Computed values

## Zr₄Cu₃AuIn₄ intermetallic (No. 215)
GGA-PBEsol results
enthalpy of formation: -0.34 eV atom⁻¹

## zirconium titanium iron hydride (ZrTi₃Fe₄H₄) (No. 42)
GGA-PBEsol results
enthalpy of formation: -0.37 eV atom⁻¹

## indium aluminum nitride (InAl₂N₃) (No. 9)
r2SCAN meta-GGA results
enthalpy of formation: -1.07 eV atom⁻¹

## Al₈P₅Bi₂As (No. 6)
HSE06 hybrid DFT results
enthalpy of formation: -0.47 eV atom⁻¹

## HfZrI₃BrCl₂ (No. 1)
DFT-LDA results
remark: doubtful: it includes the strain energy of another functional's geometry
enthalpy of formation: -1.69 eV atom⁻¹

## NiZnGa (P42/mmc)
HSE06 hybrid DFT results
enthalpy of formation: -0.30 eV atom⁻¹

## MgRh₂Zn₂ intermetallic (No. 127)
r2SCAN+SOC results
enthalpy of formation: -0.42 eV atom⁻¹

## Zn₂GaNO₂ (No. 36)
r2SCAN+D4 results
enthalpy of formation: -1.34 eV atom⁻¹

## calcium bismuth oxide (CaBiO₃) (No. 148)
r2SCAN meta-GGA results
enthalpy of formation: -2.00 eV atom⁻¹

## Be₂Cd₂Sn₃PbAs₈ (No. 5)
r2SCAN meta-GGA results
enthalpy of formation: -0.18 eV atom⁻¹

## Ag₅Cu₂ intermetallic (No. 166)
BEEF-vdW results
remark: doubtful: it includes the strain energy of another functional's geometry
enthalpy of formation: 0.09 eV atom⁻¹

## Ce₄N₂Se₃ (No. 15)
SevenNet-0 (machine-learned potential) results
enthalpy of formation: -1.77 eV atom⁻¹

## Bi2InSbSTe5 (Pm)
rev-vdW-DF2 results
enthalpy of formation: -0.23 eV atom⁻¹

## Sr₂MgSn intermetallic (No. 225)
r2SCAN meta-GGA results
enthalpy of formation: -0.45 eV atom⁻¹

## SrPd₂Al intermetallic (No. 59)
DFT-LDA results
remark: doubtful: it includes the strain energy of another functional's geometry
enthalpy of formation: -0.74 eV atom⁻¹

## NiPt₇Sn₈ intermetallic (No. 164)
r2SCAN meta-GGA results
enthalpy of formation: -0.56 eV atom⁻¹